Simulation summary

Q: What does r2SCAN+U give for CaLaCrSnO$_6$ in Pc, #7?
A: The 5d-projected electron count per La site in the occupied bands is 1.2, the centroid of the occupied La 5d PDOS (E$_{VBM}$ = 0) is -3.43 eV, the 4f-projected electron count per La site in the occupied bands is 0.2, the centroid of the occupied La 4f PDOS (E$_{VBM}$ = 0) is -2.52 eV, the 3d-projected electron count per Cr site in the occupied bands is 4.1 and the centroid of the occupied Cr 3d PDOS (E$_{VBM}$ = 0) is -2.22 eV.

Q: What does r2SCAN give for Na2GaBS4 in I-4?
A: The size of the B NMR quadrupolar coupling C$_Q$ is 0.207 MHz, the max. NQR freq. (B) is 0.104 MHz, the zz component of the S electric-field-gradient tensor in its principal axis system is 12.0 ×10²¹ V/m², the EFG asymmetry parameter η at the S site is 0.76, the size of the S NMR quadrupolar coupling C$_Q$ is 20.1 MHz and the max. NQR freq. (S) is 11.0 MHz.

Task: estimate the r2SCAN result for ScTi2InC in P4/mmm.
Answer: average interband contribution to Im(ε) in the 800–2500 nm range 14

Q: What does r2SCAN give for intermetallic La$_2$HfFe$_9$ in R$\bar{3}$m, #166?
A: The plasma energy ħω_p is 3.19 eV, the square root of the mean-square Fermi velocity is 2.78 ×10⁵ m/s, the figure of merit ρ$_{0λ}$ is 15.3 ×10⁻¹⁶ Ω m², the lowest Drude plasma frequency is 3.02 eV, the maximum plasma energy ħω_p is 3.27 eV and the electrical resistivity times electron mean free path (ρ·λ) for transport along the best axis is 13.3 ×10⁻¹⁶ Ω m².

Q: What does r2SCAN+U give for CsBaMoF$_6$ (cesium barium molybdenum fluoride) in Imma, #74?
A: The Mo–F nearest-neighbor distance is 2.05 Å, the Ba–F nearest-neighbor distance is 2.53 Å and the Cs–F nearest-neighbor distance is 3.05 Å.

Q: What does r2SCAN give for Ti3NbMn in C2/m?
A: The (ρλ)_max (worst transport axis) is 25.7 ×10⁻¹⁶ Ω m².

Q: What does r2SCAN+rVV10 give for C$_8$H$_6$N$_3$NaO$_2$ in C2/c, #15?
A: The C–H nearest-neighbor distance is 1.08 Å, the C–O nearest-neighbor distance is 1.25 Å, the shortest N–N distance is 1.30 Å, the C–N nearest-neighbor distance is 1.35 Å and the Na–O nearest-neighbor distance is 2.24 Å.

Task: estimate the r2SCAN result for Ag$_2$MnGeS$_4$ in I$\bar{4}$, #82.
Answer: electron band mass 0.31 m₀

Q: What does r2SCAN give for intermetallic SrMgRh in Pnma, #62?
A: The C$_{44}$ is 37.8 GPa, the C$_{55}$ is 23.6 GPa and the C$_{66}$ is 32.3 GPa.

Task: estimate the r2SCAN result for intermetallic Y$_2$MgPd$_4$Ga$_3$ in P$\bar{4}$m2, #115.
Answer: ε$_1$ at 633 nm -9.3 and imaginary dielectric function ε$_2$(633 nm) 9.9

Q: What does r2SCAN give for intermetallic Pd$_2$Pt$_3$Cu$_2$ in C2/m, #12?
A: The L* (CIELAB colour) is 86, the a* value is 0.00, the CIE 1976 b* coordinate is 4 and the C* is 4.

Q: What does r2SCAN give for ScRuRhIn in F-43m?
A: The mean atoms-in-molecules (AIM) basin volume for Sc is 9.8 Å^3, the mean atoms-in-molecules (AIM) basin volume for Ru is 19.9 Å^3, the mean atoms-in-molecules (AIM) basin volume for Rh is 19.8 Å^3 and the mean atoms-in-molecules (AIM) basin volume for In is 15.9 Å^3.

Task: estimate the r2SCAN shifted to the HSE06 gap result for Ca11Mn2N10 in Cm.
Answer: theoretical onset energy in excess of the band gap E$_g$ 0.01 eV, threshold energy for direct absorption of 10 per micrometer 3.34 eV, coefficient of direct absorption for 589 nm light 0.21 per μm and photovoltaic efficiency limit of a 0.5 μm film from direct optical transitions 23.9 %

Task: estimate the r2SCAN result for Pt$_9$Ga$_2$Sb (platinum gallium antimonide) in P4/mmm, #123.
Answer: zz component of the Ga electric-field-gradient tensor in its principal axis system -0.39 ×10²¹ V/m², EFG asymmetry parameter η at the Ga site 0.00, size of the Ga NMR quadrupolar coupling C$_Q$ 1.61 MHz, max. NQR freq. (Ga) 0.806 MHz, zz component of the Sb electric-field-gradient tensor in its principal axis system 4.47 ×10²¹ V/m² and EFG asymmetry parameter η at the Sb site 0.00

Task: estimate the r2SCAN result for Mn$_2$FeCuN (manganese iron copper nitride) in P4/mmm, #123.
Answer: plasma energy ħω_p 3.28 eV, square root of the mean-square Fermi velocity 3.25 ×10⁵ m/s, figure of merit ρ$_{0λ}$ 17.9 ×10⁻¹⁶ Ω m², lowest Drude plasma frequency 3.23 eV, maximum plasma energy ħω_p 3.38 eV and electrical resistivity times electron mean free path (ρ·λ) for transport along the best axis 15.2 ×10⁻¹⁶ Ω m²

Task: estimate the r2SCAN result for intermetallic MnPd$_6$Sn in P4/mmm, #123.
Answer: L* (CIELAB colour) 82, a* value -2, CIE 1976 b* coordinate 1 and C* 2

Q: What does r2SCAN give for SrCuP (strontium copper phosphide) in P6$_3$/mmc, #194?
A: The interband transition threshold is 1.69 eV, the α$_s$ (opaque sample) is 63 %, the luminous transmittance of a 10 nm thick film is 25 %, the hyperbolic bandwidth is 0.00 eV and the average interband contribution to Im(ε) in the 800–2500 nm range is 0.05.

As measured, Al2Se3 (defect wurtzite, P63mc) has a band gap of 3.1 eV (300 K). As measured, Al2Se3 (α) has a band gap of 3.1 eV.
Task: estimate the HSE06 result for aluminium selenide (Al$_2$Se$_3$) in Pnma, #62.
Answer: theoretical smallest direct gap 3.20 eV and theoretical band gap in the presence of spin-orbit coupling 3.10 eV

Task: estimate the HSE06 result for Ba$_5$InSe$_6$ (barium indium selenide) in C2/m, #12.
Answer: theoretical smallest direct gap 0.64 eV

Task: estimate the r2SCAN result for the 119Sn Mössbauer spectrum of intermetallic BaAu$_2$GaSn in P4/nmm, #129.
Answer: Sn isomer shift relative to CaSnO$_3$ or SnO$_2$ 2.25 mm/s, quadrupole splitting ΔE$_Q$ of Sn 1.19 mm/s, zz component of the Sn electric-field-gradient tensor in its principal axis system -14.4 ×10²¹ V/m² and EFG asymmetry parameter η at the Sn site 0.00

Q: What does r2SCAN give for Sr2Cu4Sb3As in P-4m2?
A: The ΔE$_f$ is -0.52 eV per atom.

Q: What does r2SCAN+rVV10 give for intermetallic Sr$_2$Pt$_2$Bi$_3$ in C2/m, #12?
A: The mean atoms-in-molecules (AIM) basin volume for Sr is 19.9 Å^3, the mean atoms-in-molecules (AIM) basin volume for Pt is 28.9 Å^3 and the mean atoms-in-molecules (AIM) basin volume for Bi is 30.5 Å^3.

Q: What does r2SCAN+rVV10 give for Ra2MgAs2 in Ibam?
A: The ΔE$_f$ is -1.16 eV per atom.

Task: estimate the r2SCAN result for neodymium orthophosphate (NdPO$_4$) in P2$_1$/c, #14.
Answer: b-axis hole effective mass 2.3 m₀, valence-band hole effective mass at an angle of 14° to the reciprocal axis c* 7.6 m₀ and hole effective mass at 14 degrees from the crystallographic a direction 8.8 m₀